formula & case & method & remark & Si-F distance at the transition state (a bond that the reaction forms) [Å] & Si-H distance at the transition state (a bond that the reaction forms) [Å] & fluorine–hydrogen separation in the transition state for the bond that breaks [Å] & scissile Si–Si bond length in the transition-state geometry [Å] & lower bound on the imaginary frequency of the transition state [1/cm] \\
\hline
(2×1)-reconstructed Si(100) surface with each dimer atom capped by a single H & etch step (*Si)2(*SiH)SiF + HF(g) → (*Si)(*SiH)SiF2 + *SiH (HF breaking the Si-Si back bond; doped with As; As in place of a subsurface Si, two bonds from the site), computational cell spanning 1.18 nm² in the surface plane & r²SCAN+rVV10 & a state is metallic, and so sensitive to the k-mesh & 1.98 & 1.71 & 1.27 & 2.64 & 888 \\